Within DFT-r2SCAN, CaAgSn (space group Pnma) is found to have a K0 of 56 GPa.
Within r2SCAN+rVV10, LiTaSe3 (space group C2, monoclinic) is found to have a K0 of 31 GPa.
Within r2SCAN+rVV10, RbGeIO6 (space group P312) is found to have a K0 of 66 GPa.
Within r2SCAN+D4, ZnAlF5·2H2O (space group Imma, orthorhombic) is found to have a K0 of 77 GPa.